At the PW91 level, HfTi2Nb3CN5 in Cm (remark: doubtful: it includes the strain energy of another functional's geometry) shows an enthalpy of mixing ΔH<sub>mix</sub> from the C2/m end members HfTi<sub>2</sub>Nb<sub>3</sub>N<sub>6</sub> and HfTi<sub>2</sub>Nb<sub>3</sub>C<sub>6</sub> of -28.75 meV atom⁻¹.